First-principles data

low-density non-crystalline InGaZnO4 (mass density 4.75 g/cm³), Ga atom (bonded to 4 O; 3.12 Å from the defect) at an O vacancy holding one H (charge -1; as H on metal; the missing O was bonded to 2 In and 1 Ga; nearest metals Ga at 1.9 Å, In at 2.0 Å, In at 2.2 Å, Zn at 3.3 Å and Zn at 3.4 Å) by DFT (r2SCAN) (remark: not checked against measurements; a learned potential made the glass; the structure isn't a minimum in HSE06; metals trap two of the electrons, and in HSE06 such forms are almost never as stable as charge +1; without the cell's charged background, about 0.2 eV higher per unit of positive charge; with the core hole its sign may differ) → initial-state Ga 1s binding-energy shift (relative to its element's mean in the defect-free film) 0.06 eV, initial-state Ga 1s binding-energy shift (relative to the same atom without the defect) 0.16 eV